{"formula": "CaIrO3F", "sg": "P21/c", "xc": "r2SCAN meta-GGA", "magnetic moment [μB/atom]": 0.00}
{"formula": "SrCa3Ti3VN8", "sg": "P21/m, no. 11", "xc": "r2SCAN meta-GGA", "magnetic moment [μB/atom]": 0.00}
{"formula": "In2SiSe5", "sg": "Pc", "xc": "r2SCAN+rVV10", "magnetic moment [μB/atom]": 0.00}
{"formula": "Co3Al2B2", "sg": "Cmmm, no. 65", "xc": "r2SCAN meta-GGA", "magnetic moment [μB/atom]": 0.32}
{"formula": "La7B", "sg": "Cmcm, no. 63", "xc": "r2SCAN meta-GGA", "remark": "the magnetic order is undecided", "magnetic moment [μB/atom]": 0.09}
{"formula": "hexagonal Li3P", "xc": "r2SCAN meta-GGA", "magnetic moment [μB/atom]": 0.00}
{"formula": "SrP2Se6", "sg": "C2/m, no. 12", "xc": "r2SCAN meta-GGA", "magnetic moment [μB/atom]": 0.00}
{"formula": "Y2GaP3", "sg": "Pnma, no. 62", "xc": "r2SCAN+rVV10", "magnetic moment [μB/atom]": 0.00}
{"formula": "KCaGd2Y3O5Cl6", "sg": "Cm, no. 8", "xc": "r2SCAN meta-GGA", "magnetic moment [μB/atom]": 0.00}
{"formula": "SrBi2NiSe5", "sg": "C2/m, no. 12", "xc": "r2SCAN meta-GGA", "magnetic moment [μB/atom]": 0.00}
{"formula": "In5AlO4", "sg": "P-3m1, no. 164", "xc": "r2SCAN meta-GGA", "magnetic moment [μB/atom]": 0.00}
{"formula": "CuCoScF7", "sg": "P-1", "xc": "r2SCAN+U", "magnetic moment [μB/atom]": 0.20}